Computed values

We ran DFT (PBEsol) on HfTi3Pt6Ni6 in Fmm2 and found that its calculated band gap is 0.00 eV.

We ran HSE06 hybrid DFT on CdHg4S2Se3 in I-4m2 and found that its calculated band gap is 0.24 eV.

When ordered HfTe0.5Se2.5 in Pm is calculated with rVV10, the calculated band gap is 0.00 eV.

We ran HSE06 hybrid DFT on SrAuBi (11-20) in P6_3mc (4.8 Å thick layer) and found that its calculated band gap is 1.06 eV.

When NaPoSe2 (1 0 1) in I4_1/amd (16.0 Å thick layer) is calculated with r2SCAN meta-GGA, the calculated band gap is 0.00 eV.

We ran HSE06 hybrid DFT on Sc3GaAlN5 (0 1 0) in Imm2 (8.8 Å thick layer) and found that its calculated band gap is 1.97 eV.

We ran r2SCAN+SOC on Cu5In in Cmmm and found that its calculated band gap is 0.00 eV.

When Zn3CdSSeTe2 in Amm2 is calculated with DFT (PBEsol), the calculated band gap is 0.71 eV.

When a (10-10)-oriented film of MgRh2 (≈13 Å thick, Mg → Al substitution at the outermost Mg sites) is calculated with r2SCAN meta-GGA, the calculated band gap is 0.00 eV.

As measured, bulk NbC0.5 (alloy, orthorhombic) has a band gap of 0 eV (a metal, no gap). We ran r2SCAN meta-GGA on the (10-10) surface of Nb2C in P-3m1 (10.8 Å film) and found that its calculated band gap is 0.00 eV.

When LiAuH2 in R-3m is calculated with HSE06 hybrid DFT, the calculated band gap is 1.00 eV.

When Cd2HgO3 (11-20) in R-3m (5.1 Å thick layer) is calculated with r2SCAN meta-GGA, the calculated band gap is 0.80 eV.